Simulation summary

crystal & case & theory & remark & result \\
\hline
the reaction CH3O* → CH3* + O* on Si-terminated tetragonal MoSi2(112) & - & harmonic transition-state theory on rev-vdW-DF2 & this method missed its lab check on barriers & log10 of the forward rate constant in s⁻¹ (200 °C) -6.3; log10 of the forward rate constant in s⁻¹ (300 °C) -2.8; log10 of the forward rate constant in s⁻¹ (400 °C) -0.2; log10 of the backward rate constant in s⁻¹ (300 °C, per site at unit coverages) -11.0 \\
the reaction AlCl2* → AlCl* + Cl* on Al/Ni-terminated NiAl(110) & - & harmonic transition-state theory on RPBE//rev-vdW-DF2 & the saddle has no imaginary mode on a rigid slab & log10 of the forward rate constant in s⁻¹ (200 °C) 6.9; log10 of the forward rate constant in s⁻¹ (300 °C) 7.9; log10 of the forward rate constant in s⁻¹ (400 °C) 8.6; log10 of the backward rate constant in s⁻¹ (300 °C, per site at unit coverages) 12.2 \\
the reaction Mo(NH)F6* → Mo(HF)NF5* on Mo/N-terminated β-Mo2N(001) & - & harmonic transition-state theory on r²SCAN+rVV10//rev-vdW-DF2 & the same calculation in rev-vdW-DF2 missed its lab check on barriers; may include the slab's own magnetism; a reactant or product has no intact minimum; further bonds break past the saddle & log10 of the forward rate constant in s⁻¹ (200 °C) 3.2; log10 of the forward rate constant in s⁻¹ (300 °C) 4.9; log10 of the forward rate constant in s⁻¹ (400 °C) 6.1 \\
conversion of the ring species cyclo[CH(SiI$_3$)CHCHCHCH]* to cyclo[CH(SiI$_2$)CHCHCHCH]* with release of I* onto Co/Si-terminated CoSi(100) & - & harmonic transition-state theory on RPBE//rev-vdW-DF2 & the barrier may be too low, as DFT didn't follow the whole path & log10 of the forward rate constant in s⁻¹ (200 °C) 10.3; log10 of the forward rate constant in s⁻¹ (300 °C) 10.7; log10 of the forward rate constant in s⁻¹ (400 °C) 11.0; log10 of the reaction probability per collision from the gas (300 °C) -6.7 \\
the reaction H2* + F* → HF* + H* on Si-terminated tetragonal WSi2(112) & - & harmonic transition-state theory on rev-vdW-DF2 & this method missed its lab check on barriers & log10 of the forward rate constant in s⁻¹ (200 °C, per site at unit coverages) -8.5; log10 of the forward rate constant in s⁻¹ (300 °C, per site at unit coverages) -5.4; log10 of the forward rate constant in s⁻¹ (400 °C, per site at unit coverages) -3.3; log10 of the backward rate constant in s⁻¹ (300 °C, per site at unit coverages) 5.9 \\
surface reaction SiH$_2$F_ads → SiH$_2$_ads + F_ads on Ti$_5$Si$_3$(0001), Si/Ti termination & - & harmonic transition-state theory on r²SCAN+rVV10//rev-vdW-DF2 & the same calculation in rev-vdW-DF2 missed its lab check on barriers; run without spin, with rev-vdW-DF2's change with spin added; the program warned about an electronic state; the barrier may be too low, as DFT didn't follow the whole path & log10 of the forward rate constant in s⁻¹ (200 °C) 7.8; log10 of the forward rate constant in s⁻¹ (300 °C) 8.7; log10 of the forward rate constant in s⁻¹ (400 °C) 9.4; log10 of the backward rate constant in s⁻¹ (300 °C, per site at unit coverages) 1.9 \\
the reaction SiH2N(C(CH3)(NCH3))(CH3)* → Me-amd* + SiH2* on Ir(111) & Me-amd: N,N'-dimethylacetamidinate & harmonic transition-state theory on r²SCAN+rVV10//rev-vdW-DF2 & the same calculation in rev-vdW-DF2 missed its lab check on barriers & log10 of the forward rate constant in s⁻¹ (200 °C) 3.3; log10 of the forward rate constant in s⁻¹ (300 °C) 5.1; log10 of the forward rate constant in s⁻¹ (400 °C) 6.4; log10 of the backward rate constant in s⁻¹ (300 °C, per site at unit coverages) 1.1 \\
dissociation step N$_2$* → 2N* on the silicon-terminated (011) surface of PtSi (indexed with b < a < c) & - & harmonic transition-state theory on rev-vdW-DF2 & this method missed its lab check on barriers; a structure isn't fully relaxed; the surface itself rearranges; a much lower path may exist & log10 of the forward rate constant in s⁻¹ (200 °C) -24.1; log10 of the forward rate constant in s⁻¹ (300 °C) -18.3; log10 of the forward rate constant in s⁻¹ (400 °C) -14.2; log10 of the reaction probability per collision from the gas (300 °C) -30.6 \\
AlH(CH$_3$)Cl(ads) → AlH(CH$_3$)(ads) + Cl(ads) on Al-terminated θ-phase CuAl$_2$(001) & - & harmonic transition-state theory on r²SCAN+rVV10//rev-vdW-DF2 & the same calculation in rev-vdW-DF2 missed its lab check on barriers & log10 of the forward rate constant in s⁻¹ (200 °C) 9.1; log10 of the forward rate constant in s⁻¹ (300 °C) 9.8; log10 of the forward rate constant in s⁻¹ (400 °C) 10.3; log10 of the backward rate constant in s⁻¹ (300 °C, per site at unit coverages) 11.9; log10 of the reaction probability per collision from the gas (300 °C) 0.0 \\
RhH(PF$_3$)(ads) → RhH(ads) + PF$_3$(ads) on mixed-terminated (Al/Rh) RhAl(110) & - & harmonic transition-state theory on r²SCAN+rVV10//rev-vdW-DF2 & the same calculation in rev-vdW-DF2 missed its lab check on barriers; the barrier may be too low, as DFT didn't follow the whole path; an earlier saddle may be higher & log10 of the forward rate constant in s⁻¹ (200 °C) 2.4; log10 of the forward rate constant in s⁻¹ (300 °C) 4.2; log10 of the forward rate constant in s⁻¹ (400 °C) 5.5; log10 of the backward rate constant in s⁻¹ (300 °C, per site at unit coverages) 6.4 \\
decomposition of a surface-bound C6 chain to 2 CCC adsorbates on aluminum-terminated Al$_3$Ti(110) & chain-C6: a chain of bare carbon atoms & harmonic transition-state theory on r²SCAN+rVV10//rev-vdW-DF2 & the same calculation in rev-vdW-DF2 missed its lab check on barriers; the surface itself rearranges & log10 of the forward rate constant in s⁻¹ (200 °C) 9.7; log10 of the forward rate constant in s⁻¹ (300 °C) 10.3; log10 of the forward rate constant in s⁻¹ (400 °C) 10.7; log10 of the backward rate constant in s⁻¹ (300 °C, per site at unit coverages) -7.1 \\
decomposition step of surface-bound cyclic CH$_2$CH$_2$CH$_2$CH$_2$CH$_2$CH to cyclic CH$_2$CH$_2$CH$_2$CH$_2$CHCH plus adsorbed H on Mo(321) & - & harmonic transition-state theory on rev-vdW-DF2 & this method missed its lab check on barriers & log10 of the forward rate constant in s⁻¹ (200 °C) 12.4; log10 of the forward rate constant in s⁻¹ (300 °C) 12.5; log10 of the forward rate constant in s⁻¹ (400 °C) 12.6; log10 of the backward rate constant in s⁻¹ (300 °C, per site at unit coverages) 6.5 \\